Simulation summary

With DFT-r2SCAN, we obtain for RuSi31(321) surface [I-43m, No. 217] (remark: may be polar) a surface energy of 1.6 J/m².